Mg/Mo co-substituted GaN in the layered hexagonal phase, kept flat, with cation-site fractions of 12.5% and 4.17%, respectively, cell and ions relaxed to zero stress, single Ga₄₀Mg₆Mo₂N₄₈ SQS cell; r²SCAN+rVV10; mean q_B(Ga): 1.69 e; mean q_B(Mg): 1.71 e; mean q_B(Mo): 2.27 e; mean q_B(N): -1.72 e
wz-GaN:Be,Ti with 4.17% Be and 4.17% Ti as percentages of all cation sites, cell and ions relaxed to zero stress, single Ga₄₄Be₂Ti₂N₄₈ SQS cell; r²SCAN+rVV10; mean q_B(Ga): 1.67 e; mean q_B(Be): 1.74 e
calcium and tin co-doped GaN, rocksalt phase, at 4.17% and 4.17% of the cation sites, respectively, cell and ions relaxed to zero stress, single Ga₄₄Ca₂Sn₂N₄₈ SQS cell; r²SCAN+rVV10; mean q_B(Ga): 1.74 e; mean q_B(Sn): 2.23 e; mean q_B(Ca): 1.43 e; mean q_B(N): -1.75 e
polar orthorhombic (Pca21) ZrO2 with Ga on 6.25% of the cation sites and compensating vacancies on 1.56% of the O sites, clamped to the polar phase's (111) plane at +3% biaxial strain, in its own lowest orientation, one quasi-random Zr30Ga2O63 cell; r²SCAN+rVV10 (remark: the best-oriented polar phase is strongly distorted); mean q_B(Ga): 2.00 e; mean q_B(Zr): 2.69 e; mean q_B(O): -1.34 e
zinc blende GaN with Be on 16.7% of the cation sites and Zr on 16.7% of the cation sites, stress-free, one quasi-random Ga32Be8Zr8N48 cell; r²SCAN+rVV10; mean q_B(Ga): 1.62 e; mean q_B(Zr): 2.27 e; mean q_B(Be): 1.73 e; mean q_B(N): -1.75 e